Computed values

We ran ωB97M-V//ωB97X-D3(BJ) on gaseous MnCl(CO)5 (name: pentacarbonylchloromanganese) and found that its weight of Mn-centered 3d orbitals in the vertical-ionization hole orbital is 70 %, its weight of Cl-centered 3p orbitals in the vertical-ionization hole orbital is 15 %, its weight of O-centered 2p orbitals in the vertical-ionization hole orbital is 9 %, its weight of C-centered 2p orbitals in the vertical-ionization hole orbital is 6 % and its r_rms of the orbital vacated on vertical ionisation is 1.6 Å.